{"compound": "ordered Mg0.8Zn0.2Pt", "space_group": "P4/mmm", "method": "r2SCAN meta-GGA", "volume [Å^3/atom]": 15.2}
{"compound": "HfRhSi2", "space_group": "Cmcm", "method": "r2SCAN meta-GGA", "unscreened free-electron (Drude) plasma energy [eV]": 4.20, "minimum unscreened ħω_p over polarizations [eV]": 2.88, "lowest plasmon energy [eV]": 20.08, "percentage of solar radiation absorbed by an opaque slab [%]": 44, "visible light transmittance of a 10 nm film [%]": 27, "hyperbolic bandwidth [eV]": 0.00}
{"compound": "Zr3PdPtAuZn3", "space_group": "P-6", "method": "r2SCAN meta-GGA", "5d orbital population per Au atom (occupied states)": 9.6, "DOS-weighted average of E − EF over occupied Au 5d states [eV]": -5.33, "3d orbital population per Zn atom (occupied states)": 9.9, "DOS-weighted average of E − EF over occupied Zn 3d states [eV]": -7.36}
{"compound": "CH7F5N6O2S", "space_group": "P-1", "method": "r2SCAN+rVV10", "conduction-band effective mass [m₀]": 14.00}